Simulation summary

MgCdS2 (No. 26), (010)-oriented surface, thickness t = 14.1 Å by TASK => electron affinity 2.84 eV
HfZrMoZn (No. 99), Nb dopant on a Zr site, on 1 of 8 sublattice sites by r²SCAN+SOC => density of states within about 0.4 eV of the Fermi level 0.803 states/eV per atom
2H-WSe2 (P63/mmc), Al substituting for W, 1 in 8 by r²SCAN+D3(BJ) => lattice constant a 3.338 Å, lattice constant c 12.94 Å, mean distance from the doped site to its 6 nearest neighbours 2.528 Å, change in volume per atom 1.474 %
Ba2OsInO6 (Fm-3m), neutral Ba-on-In antisite, 40-atom cell by HSEsol (remark: not the ground state) => calculated widest gap near the Fermi level 0.389 eV, calculated gap between filled and empty levels 0.212 eV, net spin moment of the cell 11 μB, largest spin moment on one atom 1.640 μB